Calculated properties

Compound	Space group	Case	Theory	Remark	Result
RuRh	Pm-3m, cubic	-	GGA-PBEsol	-	formation energy 0.56 eV/atom
Al2SeS	P-6m2, hexagonal	(0001) in-plane biaxial strain of +1.5%	PBEsol+D3(BJ)	-	volume 22.4 Å³/atom
SnGe3	R3m, rhombohedral	-	GGA-PBE	-	lattice constant a 4.240 Å; lattice constant c 20.82 Å; density 5.174 g/cm³; mean distance to the nearest neighbour 2.548 Å; shortest distance from Ge to its first shell of neighbours 2.493 Å; longest distance from Ge to its first shell of neighbours 2.692 Å
GaAl5As6	Pmm2, orthorhombic	-	r²SCAN	-	static dielectric constant 10.7
Zr2Si4C3Ge3	P3m1	-	GGA-PBEsol	-	volume 17.4 Å³/atom
Sc5GaN6	C2/m, monoclinic	under +4.5% shear between [001] and [010]	GGA-PBE	-	mean distance to the nearest neighbour 2.175 Å; shortest distance from Sc to its first shell of neighbours 2.176 Å; longest distance from Sc to its first shell of neighbours 2.299 Å
ZrMoIr2Si2	Pmc21, orthorhombic	under an applied pressure of 8 GPa	LDA (VWN)	-	calculated band gap 0.00 eV
Ba2Mn3As2O2	I-4m2	-3% uniaxial strain along [110]	r²SCAN	doubtful	spin polarisation near the Fermi level -56.47 %
BaMnSb2	I4/mmm, tetragonal	under an applied pressure of 1 GPa	WC	-	magnetic moment 0.00 μB/atom
In2AsAlN4	I-42m, tetragonal	-	PET-MAD-S 1.6 (machine-learned potential)	-	volume 14.0 Å³/atom
CdIn2SiO6	P4/mmm	at 16 GPa	GGA-PBE	-	volume 11.1 Å³/atom
Ag6ZnSn	Pmm2, orthorhombic	under an applied pressure of 10 GPa	GGA-PBEsol	-	volume 15.8 Å³/atom